Calculated properties

- BaYPt$_{2}$Zn$_{2}$ (P-3m1): r²SCAN Zn 3d orbital occupancy per atom 10, barycentre of the filled part of the Zn 3d band referenced to the Fermi energy -7.41 eV
- Ag2CoBr4 (I-42m): HSE06 calculated bandgap energy 3.17 eV
- C$_{15}$H$_{13}$Cl$_{4}$N$_{3}$Zn (Imm2): r2SCAN+rVV10 formation enthalpy -0.23 eV atom⁻¹
- YAu$_{2}$Ga$_{3}$ (C2/m): r²SCAN Y 4d orbital occupancy per atom 2.1, barycentre of the filled part of the Y 4d band referenced to the Fermi energy -2.81 eV, Au 5d orbital occupancy per atom 9.5, barycentre of the filled part of the Au 5d band referenced to the Fermi energy -5.37 eV, Ga 4s orbital occupancy per atom 1.2, barycentre of the filled part of the Ga 4s band referenced to the Fermi energy -6.52 eV
- BaMg$_{5}$As$_{4}$ (P-3m1): r²SCAN effective mass of electrons 0.48 m_0
- Sr$_{2}$Al$_{3}$Ge$_{4}$ (Cmce): r²SCAN interband ε$_{2}$ at 0.5 eV 60, interband ε$_{2}$ at 0.75 eV 41, interband ε$_{2}$ at 1 eV 31, interband ε$_{2}$ at 1.25 eV 22, interband ε$_{2}$ at 1.5 eV 25, interband ε$_{2}$ at 2 eV 31
- IrPdSi2 (Pmc21): r²SCAN Fermi-level density of states g(E$_{F}$) in the presence of SOC 0.20 per eV per atom
- La$_{2}$Pd$_{4}$Ga$_{3}$Sb (P-4m2): r²SCAN calculated bandgap energy 0.00 eV
- AlCrTiO$_{6}$ (P4$_{2}$nm): r2SCAN+U calculated band gap E$_{g}$ of the nonmetallic spin channel 1.67 eV
- BaFeSi3 (I4mm): r²SCAN mean Bader basin volume V$_{Bader}$ of Ba 23.1 Å^3, mean Bader basin volume V$_{Bader}$ of Fe 15.2 Å^3, mean Bader basin volume V$_{Bader}$ of Si 19.2 Å^3
- Sr2PdPt3Al4 (P-4m2): r²SCAN real part of the dielectric constant at a wavelength of 633 nm -11, imaginary part of the dielectric constant at a wavelength of 633 nm 13
- Cs$_{3}$Bi$_{2}$ (C2/c): r2SCAN+rVV10 CIE 1976 lightness 57, redness (a*) -1, color parameter b* -11, C* 11
- K$_{3}$NaAg$_{2}$P$_{2}$ (Pm): r2SCAN+rVV10 conduction-band density-of-states effective mass 0.43 m_0, CB effective density of states at 300 K 7e+18 cm^-3, splitting between the lowest and second-lowest conduction bands 0.38 eV, hole effective mass m$_{h}$* 2.1 m_0, hole density-of-states effective mass 2.0 m_0, effective density of states at the valence band edge at 300 K 7.2e+19 cm^-3
- Sr$_{4}$PtAu (P4/mmm): r²SCAN EFG tensor eigenvalue V$_{zz}$ for Sr -0.40 ×10²¹ V/m², electric field gradient asymmetry η at the strontium nucleus 0.81, unsigned quadrupole coupling constant (QCC) of Sr 2.92 MHz, highest-frequency Sr NQR line 0.460 MHz
- LaAuSnTe$_{3}$ (Cmcm): r2SCAN+rVV10 effective mass of electrons 0.36 m_0
- RuPdGaAl (Pmmm): r²SCAN EFG tensor eigenvalue V$_{zz}$ for Al 1.48 ×10²¹ V/m², electric field gradient asymmetry η at the aluminum nucleus 0.12, unsigned quadrupole coupling constant (QCC) of Al 5.24 MHz, highest-frequency Al NQR line 1.57 MHz